| compound | space group | system | method | result |
|---|---|---|---|---|
| TiNb<sub>3</sub>Hf<sub>3</sub>C<sub>7</sub> | Cm | neutral vacancy on the C sublattice (site 4 of 7), 42 atoms per supercell | r2SCAN | density of states within about 0.4 eV of the Fermi level 0.254 states/eV per atom |
| Al<sub>2</sub>MgGeO<sub>6</sub> | C2/c | - | HISS | theoretical smallest direct gap 5.574 eV; hole mass (harmonic mean over directions) 1.749 m_e |